O<sub>6</sub>PbRe<sub>2</sub> (R-3m, rhombohedral) (ε_[0001] = -2.4%, uniaxial) was studied in DFT (PBE), where its volume equals 13.3 Å³ per atom.
MoCoSi4 (R-3m) (at 1.5 GPa) was studied in DFT (PBEsol), where its volume equals 13.9 Å³ per atom.
FeMn<sub>2</sub>NbO<sub>6</sub> (R3, rhombohedral) was studied in PBE+U, where its volume equals 11.6 Å³ per atom.
Al<sub>2</sub>CGeMg (P3m1, trigonal) was studied in DFT-LDA, where its volume equals 15.0 Å³ per atom.